{"compound": "NbSeS", "space_group": "No. 62", "method": "r²SCAN+D4", "shear modulus [GPa]": 25, "Young's modulus [GPa]": 64}
{"compound": "In4AuCu3Te8", "space_group": "No. 1", "method": "HSE06", "calculated band gap with spin-orbit coupling [eV]": 0.55}